Q: What does DFT (LDA) give for Ta2MoN3 (P-62m, no. 189)?
A: The density of electronic states g(E) within roughly 0.2 eV on either side of the Fermi level is 0.668 states/eV per atom.

Task: estimate the rev-vdW-DF2 result for a (101) film of Pt4Au (about 10 Å thick ({531} on the underlying cubic axes), with Pd for the outermost Pt).
Answer: density of electronic states g(E) within roughly 0.2 eV on either side of the Fermi level 1.487 states/eV per atom

Task: estimate the r2SCAN+SOC result for the (100) surface of AuAg8 (I4/mmm) (17.2 Å film).
Answer: density of electronic states g(E) within roughly 0.2 eV on either side of the Fermi level 0.320 states/eV per atom

Q: What does DFT (r2SCAN) give for V6Au (R-3)?
A: The density of electronic states g(E) within roughly 0.2 eV on either side of the Fermi level is 0.899 states/eV per atom.

Task: estimate the hybrid DFT (HSE06) result for the (010) surface plane of MnCu2Zn6 (C2/m, no. 12) (5.7 Å film) (remark: not the ground state).
Answer: density of electronic states g(E) within roughly 0.2 eV on either side of the Fermi level 0.313 states/eV per atom, near-EF spin polarization -15.27 % and largest atomic spin magnetic moment 4.312 Bohr magnetons

Q: What does DFT (r2SCAN) give for the (010) surface plane of Hf2NbWC4 (C2/m, no. 12) (7.9 Å film)?
A: The density of electronic states g(E) within roughly 0.2 eV on either side of the Fermi level is 0.362 states/eV per atom.

Q: What does DFT (r2SCAN) give for the (010) surface plane of Au7Ag5 (C2/m, no. 12) (13.0 Å film)?
A: The density of electronic states g(E) within roughly 0.2 eV on either side of the Fermi level is 0.262 states/eV per atom.

Q: What does hybrid DFT (HSE06) give for Nb5Mo4Al (P4/mmm, no. 123)?
A: The density of electronic states g(E) within roughly 0.2 eV on either side of the Fermi level is 0.419 states/eV per atom.

Q: What does HSEsol give for the (010) surface plane of Co2PtNi3 (Amm2, no. 38) (6.4 Å film) (remark: doubtful: the run may have ended in a false, metastable or unconverged electronic or spin state)?
A: The density of electronic states g(E) within roughly 0.2 eV on either side of the Fermi level is 0.237 states/eV per atom, the near-EF spin polarization is 6.17 % and the largest atomic spin magnetic moment is 2.218 Bohr magnetons.

Task: estimate the DFT (PBEsol) result for the (11-20) surface plane of SrMgZn (P-6m2, no. 187) (12.0 Å film) (remark: doubtful).
Answer: density of electronic states g(E) within roughly 0.2 eV on either side of the Fermi level 0.724 states/eV per atom

Q: What does MVS give for the (11-20) surface plane of Ca2RhAl (R3m, no. 160) (4.2 Å film) (remark: doubtful)?
A: The density of electronic states g(E) within roughly 0.2 eV on either side of the Fermi level is 0.651 states/eV per atom.

Task: estimate the DFT (LDA) result for the (100) surface plane of TiNbSi4 (C2/m, no. 12) (6.8 Å film).
Answer: density of electronic states g(E) within roughly 0.2 eV on either side of the Fermi level 0.544 states/eV per atom

Task: estimate the DFT (PBEsol) result for the (100) surface plane of Ba2Rh (P4_2/mnm, no. 136) (10.7 Å film).
Answer: density of electronic states g(E) within roughly 0.2 eV on either side of the Fermi level 0.894 states/eV per atom

Task: estimate the AM05 result for the (001) surface plane of Mn2Ni4Zn3 (C2/m, no. 12) (22.1 Å film).
Answer: density of electronic states g(E) within roughly 0.2 eV on either side of the Fermi level 0.583 states/eV per atom, near-EF spin polarization -4.22 % and largest atomic spin magnetic moment 3.031 Bohr magnetons

Q: What does DFT (r2SCAN) give for Y3Zn2Ga (P-3m1, no. 164)?
A: The density of electronic states g(E) within roughly 0.2 eV on either side of the Fermi level is 0.720 states/eV per atom.

Q: What does SG4 give for the (001) surface plane of YRe4Si2 (P4_2/mnm, no. 136) (10.3 Å film)?
A: The density of electronic states g(E) within roughly 0.2 eV on either side of the Fermi level is 0.531 states/eV per atom.

Q: What does hybrid DFT (HSE06) give for the (010) surface plane of CuGe3As4 (Pmn2_1, no. 31) (13.3 Å film)?
A: The density of electronic states g(E) within roughly 0.2 eV on either side of the Fermi level is 0.298 states/eV per atom.

Task: estimate the hybrid DFT (HSE06) result for the (110) surface plane of LaSb (P4/mmm, no. 123) (14.6 Å film) (remark: doubtful).
Answer: density of electronic states g(E) within roughly 0.2 eV on either side of the Fermi level 0.321 states/eV per atom

Q: What does r2SCAN+SOC give for the (10-11) surface plane of TaPd3 (P6_3/mmc, no. 194) (13.2 Å film)?
A: The density of electronic states g(E) within roughly 0.2 eV on either side of the Fermi level is 0.476 states/eV per atom.

Task: estimate the hybrid DFT (HSE06) result for the (11-20) surface plane of PtNi3 (R-3m, no. 166) (7.8 Å film).
Answer: density of electronic states g(E) within roughly 0.2 eV on either side of the Fermi level 0.273 states/eV per atom, near-EF spin polarization -11.91 % and largest atomic spin magnetic moment 1.235 Bohr magnetons

Q: What does rVV10 give for a sheet of Ta2Se (P4/nmm, no. 129) (2 layers)?
A: The density of electronic states g(E) within roughly 0.2 eV on either side of the Fermi level is 0.751 states/eV per atom.

Task: estimate the DFT (r2SCAN) result for the (10-10) surface plane of Ru3Ir2Co (P-3m1, no. 164) (4.6 Å film).
Answer: density of electronic states g(E) within roughly 0.2 eV on either side of the Fermi level 1.223 states/eV per atom, near-EF spin polarization -7.05 % and largest atomic spin magnetic moment 2.042 Bohr magnetons

Task: estimate the DFT (r2SCAN) result for a (10-10) film of Ta2Nb (about 12 Å thick ({211} on the underlying cubic axes), with V for the outermost Ta).
Answer: density of electronic states g(E) within roughly 0.2 eV on either side of the Fermi level 0.900 states/eV per atom, near-EF spin polarization 5.10 % and largest atomic spin magnetic moment 2.186 Bohr magnetons

Q: What does r2SCAN+SOC give for the (001) surface plane of AuAg4 (I4/mmm, no. 139) (10.3 Å film)?
A: The density of electronic states g(E) within roughly 0.2 eV on either side of the Fermi level is 0.245 states/eV per atom.